CaLaTiMoO6 (space group #4) by r2SCAN+U -> calculated least direct gap 2.17 eV
Cd3BeSe4 (space group #215) by DFT-HSE06 -> calculated least direct gap 2.12 eV, calculated band gap with spin-orbit coupling 1.98 eV
Be2AlPSe2 (space group #36) by DFT-HSE06 -> calculated least direct gap 3.35 eV, density 3.54 g/cm³
KSiAsTe (space group #29) by DFT-HSE06 -> calculated least direct gap 2.40 eV, calculated band gap with spin-orbit coupling 1.87 eV